When ClErLa$_{2}$O$_{4}$ [P4/mmm] is calculated with DFT (r2SCAN) (remark: not the ground state; doubtful: the run may have ended in a false, metastable or unconverged electronic or spin state), the average DOS within approximately ±0.2 eV of the Fermi level is 0.686 states/eV per atom and the spin polarization near the Fermi level is -100 %.